formula, symmetry, method, energy per atom referenced to the P3221 structure [meV per atom]
Se, C2/m, r2SCAN+D3(BJ), 192.7
β-mercury sulfide, F4̄3m, rev-vdW-DF2, 30.27